Simulation summary

r2SCAN ΔSCF on r2SCAN+rVV10 geometries gives a surface O atom (bonded to H and Si, and to Hf of the adsorbate; 0.3 Å below the adsorbate-free surface's top heavy atom) beside intact adsorbed HfBr4 on amorphous SiO2 after drying, with 1.4 free OH/nm² and exposed, strained Si centers (adsorption density 0.69 nm⁻²) (remark: its lab check passed, but had no case like this; one small patch, and a learned potential made the glass; the surface is metastable, as it has a lower form; at best metastable, as a reacted form is lower) an O 1s binding energy (referenced to the vacuum level of the adsorbate-free surface, calibrated to one measured line) of 539.56 eV, an O 1s binding energy shift relative to the substrate peak of 1.39 eV, an initial-state term of ΔEB(O 1s) relative to the substrate line of 1.37 eV and a screening component of the substrate-referenced oxygen 1s binding-energy shift of 0.02 eV.